DFT results

- clean Si(001)-2×1 with a single Ga atom at the nearest non-bonded equivalent surface site, reaction SiH4(g) → SiH3* + H* (dissociative adsorption) at the two atoms of one dimer (bare Si and bare Si), 2.36 nm² cell: RPBE//r²SCAN+rVV10 (remark: not checked against measurements) adsorption energy before reaction (negative if bound) 0.15 eV, reaction energy (from the separated reactants to the product) -1.70 eV
- isolated neutral As–Cd diatomic system, lowest electronic state found, spin-unrestricted: scalar-relativistic r²SCAN expectation value of S² (1.3 Å apart) 0.75, expectation value of S² (1.4 Å apart) 0.75, expectation value of S² (1.5 Å apart) 0.75, expectation value of S² (1.6 Å apart) 0.76, expectation value of S² (1.8 Å apart) 0.76, expectation value of S² (2 Å apart) 0.76
- amorphous In-Ga-Zn-O (In:Ga:Zn = 1:3:2), O atom (bonded to 1 In, 1 Ga and 2 Zn at 1.86 to 2.27 Å), defect-free, quenched sample 4: DFT (r2SCAN) (remark: such values missed their lab check; a learned potential made the glass) quadrupole coupling C_Q of ¹⁷O -2.62 MHz, field-gradient asymmetry η 0.60
- decomposition of adsorbed CHNH2 to adsorbed NH2 and adsorbed CH on Co/Si-terminated CoSi(100): optB88-vdW//rev-vdW-DF2 (remark: not checked against measurements) reaction energy (each species adsorbed separately) -0.44 eV
- adsorbed NH3 on Co/Si-terminated CoSi2(110): RPBE//rev-vdW-DF2 (remark: the same calculation in rev-vdW-DF2 missed its lab check on binding energies) harmonic free energy of adsorption at 10 Pa (200 °C) 0.50 eV, harmonic free energy of adsorption at 10 Pa (300 °C) 0.72 eV, harmonic free energy of adsorption at 10 Pa (400 °C) 0.93 eV
- the reaction cyclo[C(CH3)(SiCl2)CHCHCHCH]* → (MeCp)* + SiCl2* on Si-terminated PtSi(011) (axes b < a < c): harmonic transition-state theory on r²SCAN+rVV10//rev-vdW-DF2 (remark: the same calculation in rev-vdW-DF2 missed its lab check on barriers; a much lower path may exist) log10 of the forward rate constant in s⁻¹ (200 °C) -3.6, log10 of the forward rate constant in s⁻¹ (300 °C) -0.4, log10 of the forward rate constant in s⁻¹ (400 °C) 1.8, log10 of the backward rate constant in s⁻¹ (300 °C, per site at unit coverages) 2.3
- amorphous Si3N4, surface groups: 4.3 NH2/nm² + 4.3 NH/nm², reaction N-H* + HfCp2Cl2 → N-Hf(C5H5)Cl2* + CpH (HfCp2Cl2 = dichlorobis(cyclopentadienyl)hafnium), 1.16 nm² cell, gas at 10 Pa: transition-state theory on rev-vdW-DF2//r²SCAN+rVV10 (remark: this method missed its lab check on sticking probabilities; a higher saddle may lie on the way; its edge-sharing tetrahedra may be unusually reactive; one patch of a glass that a learned potential made; the adsorbed and transition states count from slightly different forms of the surface; the slab has a lower form; with estimated vibrations) log10 of the net rate per site in s⁻¹, ignoring competing reactions (150 °C) -12.7, log10 of the net rate per site in s⁻¹, ignoring competing reactions (250 °C) -10.7, log10 of the net rate per site in s⁻¹, ignoring competing reactions (350 °C) -9.4, log10 of the net rate per site in s⁻¹, ignoring competing reactions (450 °C) -8.4
- borophosphosilicate glass with a 3:2:14 molar ratio of boron to phosphorus to silicon (model composition Si28B6P4O75), reaction P=O + H2O → P(OH)-OH of one molecule with one P=O bond, at the bond with the lowest transition state found: rev-vdW-DF2 on r²SCAN+rVV10 geometries (remark: barely checked against measurements; the glass is a bond-switching model; probably about 0.2 eV too low, to judge by coupled cluster on molecules; a higher saddle may lie on the way) activation barrier (from the molecule's lowest state beside the bond) 0.48 eV
- O3 adsorbed on GaN(0001), with NH2 on three in four of the top Ga atoms and NH3 on the rest, coverage 0.95 per nm², intact: r²SCAN+rVV10 (remark: the slab has an unscreened polarization field; at best metastable, as a reacted form is lower in r2SCAN+rVV10) shortest hydrogen bond (N-H···O, from the surface's H to the acceptor) 2.17 Å, largest change in O-O bond length on adsorption 0.028 Å
- ZnInGaO4 in R3m, Ce on Ga's site: hybrid DFT (HSE06) distance from the Ce atom to its nearest neighbour, O (charge +1) 2.12 Å, displacement of the Ce atom from the lattice site (charge +1) 0.07 Å, distance from the Ce atom to its nearest neighbour, O (charge 0) 2.19 Å, displacement of the Ce atom from the lattice site (charge 0) 0.09 Å
- a-SiO2 with a surface OH coverage of 4.1 per nm², reaction BuPO3H2 → O2P(OH)Bu* + H* (by O-H scission, opening one of the surface's Si-O bonds; BuPO3H2 = butylphosphonic acid), 1.45 nm² cell, gas at 10 Pa: transition-state theory on r²SCAN+rVV10 (remark: this method missed its lab check on sticking probabilities; an unconfirmed saddle; one patch of a glass that a learned potential made; the slab has a lower form; with estimated vibrations) log10 of the prefactor of the reaction from the adsorbed state in s⁻¹ (250 °C) 12.1, log10 of the rate constant of the reaction from the adsorbed state in s⁻¹ (250 °C) 7.6
- the reaction H2O* + O* → 2 OH* on Si-terminated C54-TiSi2(111): rev-vdW-DF2 (remark: this method missed its lab check) activation barrier from the separately adsorbed reactants 0.05 eV
- amorphous In-Ga-Zn-O (In:Ga:Zn = 1:1:4), O atom (of a hydroxyl; neighbours Zn at 2.00 Å (which has 4 O), In at 2.28 Å (5 O), In at 2.42 Å (3 O); H at 0.979 Å; 0.98 Å from the defect) at interstitial H (charge -1; as a hydroxyl; nearest metals Zn at 2.5 Å, Zn at 2.6 Å, In at 2.7 Å, In at 2.8 Å and Zn at 2.9 Å): DFT (r2SCAN) (remark: not checked against measurements; a learned potential made the glass; it may ionize in a larger cell; metals trap two of the electrons, and in HSE06 such forms are almost never as stable as charge +1; without the cell's charged background, about 0.2 eV higher per unit of positive charge; with the core hole its sign may differ) initial-state O 1s binding-energy shift (relative to its element's mean in the defect-free film) 1.16 eV, initial-state O 1s binding-energy shift (relative to the same atom without the defect) 0.82 eV
- 4H-SiC(0001) surface with one OH on every topmost Si atom, after substitution of Cl for 3.1 OH per nm², removal of one surface atom as SiCl(g), 0.98 nm² cell: rev-vdW-DF2//r²SCAN+rVV10 (remark: not checked against measurements; an upper bound; on the hexagonally stacked one of this polytype's two terraces; the starting surface has a lower form) removal energy (at the easiest site found, with any ligands taken from the surface) 8.89 eV
- gaseous RuF⁻, quintet, anion of: ruthenium monofluoride: ωB97X-D3(BJ) Ru-F distance 2.009 Å
- undercoordinated In with one dangling bond, two bonds to As and one to O near the interface of Al2O3-capped, In-terminated InAs(001), 0.7 Å into the InAs from interface 2, the lower cation-terminated (001) face of InAs against Al2O3, total charge 0, reaction: In• + H2 → In-H + H: hybrid DFT (HSE06) (remark: one path at one site in one model; the released atom ends up bonded, not free; not checked against measurements) reverse barrier 0.10 eV
- an isolated pair of neutral Ba and Ta atoms, lowest electronic state found, head-on collision, by centre-of-mass energy: scalar-relativistic LDA (remark: not checked against measurements) distance of closest approach (at 300 eV) 1.005 Å, distance of closest approach (at 1000 eV) 0.752 Å, distance of closest approach (at 3000 eV) 0.556 Å
- gas-phase fragmentation of the GeHBr2⁻ anion to GeBr2⁻ and atomic hydrogen: ωB97M-V//ωB97X-D3(BJ) (remark: not checked against measurements) dissociation energy at 0 K 2.85 eV
- zinc-blende SiGe in F-43m, vacancy of Si, an ordered alloy, net spin 2 μB at charge -2 and 1 μB at charge -3: HISS (remark: the spin is unsure; one charge would lose its carrier to a band; the carrier changes its orbital on the way; such barriers missed their lab check, and real ones can be far lower) classical capture barrier from the configuration-coordinate curves (electron capture at charge -2) 0.06 eV, Marcus capture barrier (electron capture at charge -2) 0.05 eV, Marcus capture barrier (hole capture at charge -3) 1.96 eV
- amorphous In-Ga-Zn-O (In:Ga:Zn = 1:3:6), In atom (bonded to 6 O; 2.55 Å from the defect) at an O vacancy holding one H (charge -1; as H on metal; the missing O was bonded to 2 In, 1 Ga and 1 Zn; nearest metals In at 2.0 Å, Zn at 2.0 Å, Ga at 2.5 Å, In at 2.6 Å and Zn at 3.1 Å): HSE06 on r²SCAN geometries (remark: such values missed their lab check, which had only other elements; a learned potential made the glass; the structure isn't a minimum in HSE06; metals trap two of the electrons, and in HSE06 such forms are almost never as stable as charge +1; includes a lasting rearrangement of the glass) quadrupole coupling C_Q of ¹¹⁵In 197 MHz
- one sodium atom on free-standing monolayer 1H-WSe2 with one tungsten vacancy: rev-vdW-DF2 on r²SCAN+rVV10 geometries (remark: not checked against measurements; leaving the opening costs more) barrier to pass through the sheet from its deepest site 1.16 eV
- ZnO, defect pair of an O vacancy and an O vacancy, charge +1, spin 1/2, about C1 symmetry, nucleus: O with 4 Zn at 1.94 to 1.99 Å, 1.94 Å from the atom with the most spin, mean of 2 alike: DD-PBE0 on HSE06 geometries (remark: this charge is never the stable one) isotropic ¹⁷O hyperfine coupling a -19.0 MHz, axial ¹⁷O hyperfine coupling b (A∥ = a + 2b) -4.06 MHz, quadrupole coupling eQVzz/h of ¹⁷O -0.90 MHz, net spin on the atom (in its Voronoi cell) 0.027 electrons
- pre-reaction complex of the gas-phase protolysis TiI4 + N2H4 → Ti(NH2NH)I3 + HI, singlet: r²SCAN-D4//ωB97X-D3(BJ) (remark: not checked against measurements) enthalpy at 298 K relative to the separated reactants -74.0 kJ/mol
- cubic Y2O3 in Ia-3, Ge migration by the interstitial mechanism, path: the lowest for long-range travel, charge 0: DFT (PBEsol) (remark: a rival form or path lies close; not checked against measurements) migration volume (positive if pressure raises the barrier) 1.1 Å³, slope of the migration barrier with tensile biaxial strain in the (001) plane (minimum over orientations) -142 meV/%, slope of the migration barrier with tensile biaxial strain in the (001) plane (maximum over orientations) 137 meV/%, slope of the migration barrier with tensile strain under uniaxial stress along [110] (minimum over orientations) -85 meV/%, slope of the migration barrier with tensile strain under uniaxial stress along [110] (maximum over orientations) 90 meV/%
- β-Ga2O3 in C2/m, defect pair of N at the O position and a Ga vacancy, charge +3, spin 1/2, on the Ga site with 4 O at a mean 1.84 Å and the O site with 3 Ga at a mean 1.91 Å, about Cs symmetry, nucleus: O with 1 N at 1.32 Å, 1.32 Å from the atom with the most spin: DD-PBE0 on HSE06 geometries isotropic ¹⁷O hyperfine coupling a -33.6 MHz, axial ¹⁷O hyperfine coupling b (A∥ = a + 2b) -28.8 MHz, quadrupole coupling eQVzz/h of ¹⁷O -14.7 MHz, net spin on the atom (in its Voronoi cell) 0.144 electrons
- Ti3AlC2 MAX phase: RPBE (remark: not checked against measurements) ballistic conductance per area (across the (0001) plane) 0.168 ×10¹⁵ S/m², ballistic conductance per area (across the (10-10) plane) 0.452 ×10¹⁵ S/m², ballistic conductance per area (across the (11-20) plane) 0.438 ×10¹⁵ S/m², ballistic conductance per area (across the (10-11) plane) 0.448 ×10¹⁵ S/m², ballistic conductance per area (mean over all planes) 0.374 ×10¹⁵ S/m²
- bilayer of α-In2Se3-type Ga2S3 (fourfold side down) on α-In2Se3-type Ga2S3 (fourfold side up) in AcBbA CbBaC stacking, sites lettered from the bottom, anions in capitals: rev-vdW-DF2 with spin-orbit coupling (remark: not checked against measurements) valence band maximum relative to the vacuum above (at 0.31 of the way from Γ to M) -6.955 eV, share of the valence band maximum on layer 1 from the bottom 50 %, share of the valence band maximum on layer 2 from the bottom 50 %, conduction band minimum relative to the vacuum above (at Γ) -5.468 eV, share of the conduction band minimum on layer 1 from the bottom 50 %, share of the conduction band minimum on layer 2 from the bottom 50 %
- Al(CH3CH(CH2)CH3)2 adsorbed on Al/Ni-terminated NiAl(110): rev-vdW-DF2 net Bader charge on the adsorbate 0.40 e, work function change on adsorption (one adsorbate per 0.94 nm²) -0.32 eV, highest harmonic wavenumber of the adsorbate 2992 cm-1
- Al replacing Zn, plus added H, near the interface of an amorphous Al2O3 layer on amorphous InGaZn4O7, 0.1 Å into the amorphous InGaZn4O7 from interface 1: hybrid DFT (HSE06) (remark: one site in one model; a metastable level; the passivant doesn't stay bonded at the defect; this method missed its lab check) transition level above valence band of amorphous InGaZn4O7 (+1/0) 1.27 eV
- the aqueous equilibrium [Zr(OH)2(H2O)6]²⁺ + Cl⁻ + H⁺ ⇌ [ZrCl(OH)(H2O)6]²⁺ + H2O: LC-ωPBE-D3(BJ)/SMD//B3LYP-D4 with no outer waters and a literature proton hydration energy (remark: not checked against measurements, and ωB97M-V/SMD's mean absolute error on binding constants is 8.1 log units) log10 of the equilibrium constant at 25 °C 8.0
- aqueous-phase [Zn(C2O4)(H2O)4], octahedral, singlet, ligand bound by 2 carboxyl O; ligand, in any protonation state: oxalate: ωB97M-V/SMD//B3LYP-D4 with no outer waters Wiberg bond order from Zn to the ligand's carboxyl O 0.13, lowest Wiberg bond order from Zn to water 0.10, highest Wiberg bond order from Zn to water 0.11
- monoclinic (P21/c) ZrO2 with Al on 12.5% and Ge on 6.25% of cation sites and compensating vacancies on 3.12% of O sites, stress-free, one quasi-random Zr26Al4Ge2O62 cell: r²SCAN+rVV10 density 5.500 g/cm³, effective polar phonon frequency 336 cm-1